Computed values

## LuAuO2 in R-3m, no. 166
HSE06 results
theoretical least direct gap: 3.54 eV
density: 10.62 g/cm³

## Sr3Nd4O9 in Cc, no. 9
r2SCAN0 results
remark: 4f levels left out
theoretical least direct gap: 6.49 eV